[r2SCAN+rVV10] shorted PbTiO3 FeCAP (P4mm phase, (001) orientation) with SrO-terminated SrRuO3(001) on both sides, 17 cation planes thick, ending in TiO2, cubic perovskite SrRuO3 strained to fit the film, abrupt single-domain model, with Sn in place of all the outermost cations at its top interface, polarized away from the top interface (remark: not checked against measurements; sensitive to spin; carriers spilled into the film in r2SCAN+rVV10, so barriers and fields reflect a pinned band edge, not the interface): electric displacement field in the film's middle = 54.1 μC/cm²
[r2SCAN+rVV10] a shorted capacitor of wurtzite AlN (0001) between Ru(0001) electrodes, 12 cation planes thick, hcp Ru strained to fit the film, abrupt single-domain model (remark: not checked against measurements; sensitive to the k-mesh): electric displacement field in the film's middle = 135.6 μC/cm²
[r2SCAN+rVV10] shorted PbZr0.5Ti0.5O3 FeCAP (P4mm phase, (001) orientation) with VO2-terminated SrVO3(001) on both sides, 17 cation planes thick, ending in PbO, ordered alloy, cubic perovskite SrVO3 strained to fit the film, abrupt single-domain model (remark: not checked against measurements; sensitive to spin; a band edge is near the Fermi level in r2SCAN+rVV10, so carriers may spill into the film): electric displacement field in the film's middle = 73.6 μC/cm²
[r2SCAN+rVV10] shorted BaTiO3 FeCAP (P4mm phase, (001) orientation) with SrO-terminated SrRuO3(001) on both sides, 17 cation planes thick, ending in TiO2, cubic perovskite SrRuO3 strained to fit the film, abrupt single-domain model, with Al in place of all the outermost cations at its top interface, polarized toward the top interface (remark: not checked against measurements; sensitive to spin): electric displacement field in the film's middle = 34.3 μC/cm²
[r2SCAN+rVV10] shorted PbTiO3 FeCAP (P4mm phase, (001) orientation) with MoO2-terminated SrMoO3(001) on both sides, 17-cation-layer film, PbO termination, SrMoO3 (cubic perovskite) strained to the film lattice, abrupt monodomain model (remark: not checked against measurements; sensitive to the k-mesh; carriers spilled into the film in r2SCAN+rVV10, so barriers and fields reflect a pinned band edge, not the interface): electric displacement field in the film's middle = 68.6 μC/cm²
[r2SCAN+rVV10] a shorted capacitor of tetragonal (P4mm) KNbO3 (001) between Ru-ended RuAl(001) electrodes, 17 cation planes thick, ending in KO, CsCl-type RuAl strained to fit the film, abrupt single-domain model (remark: not checked against measurements; the electrode is strained by up to 5.8%; sensitive to the k-mesh; carriers spilled into the film in r2SCAN+rVV10, so barriers and fields reflect a pinned band edge, not the interface): electric displacement field in the film's middle = 32.7 μC/cm²
[r2SCAN+rVV10] a shorted capacitor of wurtzite ZnO (0001) between Ta-ended TaN(111) electrodes, 8 cation planes thick, rock-salt TaN strained to fit the film, single domain (remark: not checked against measurements; an interface reacted; sensitive to the k-mesh; carriers spilled into the film in r2SCAN+rVV10, so barriers and fields reflect a pinned band edge, not the interface): electric displacement field in the film's middle = 85.0 μC/cm²
[r2SCAN+rVV10] metal-ferroelectric-metal stack of (001)-oriented P4mm PbTiO3 and Al(001) electrodes at zero bias, 17 cation planes thick, ending in PbO, fcc Al strained to fit the film, abrupt single-domain model (remark: not checked against measurements; sensitive to the k-mesh; a band edge is near the Fermi level in r2SCAN+rVV10, so carriers may spill into the film): electric displacement field in the film's middle = 87.7 μC/cm²
[r2SCAN+rVV10] metal-ferroelectric-metal stack of (001)-oriented P4mm KNbO3 and Au(001) electrodes at zero bias, 17 cation planes thick, ending in NbO2, fcc Au strained to fit the film, abrupt single-domain model (remark: not checked against measurements; sensitive to the k-mesh; carriers spilled into the film in r2SCAN+rVV10, so barriers and fields reflect a pinned band edge, not the interface): electric displacement field in the film's middle = 20.6 μC/cm²
[r2SCAN+rVV10] shorted metal-insulator-metal capacitor with VN(001) electrodes and a wurtzite AlN(0001) dielectric, single-domain slab with 8 cation planes, VN in the NaCl structure strained to fit it, atomically abrupt interfaces (remark: not checked against measurements; the electrode is strained by up to 7.3%; an electrode reconstructed; sensitive to spin): electric displacement field in the film's middle = 135.7 μC/cm²